Simulation summary

## NaLiV2Se3S (C2/m, #12), biaxial ε∥ = -1.5%, (001) plane
r2SCAN+D3(BJ) results
cell volume per atom: 16 Å³ per atom

## Y2AuMg (Fm-3m), +1% biaxial strain in the (111) plane
DFT-r2SCAN results
cell volume per atom: 25 Å³ per atom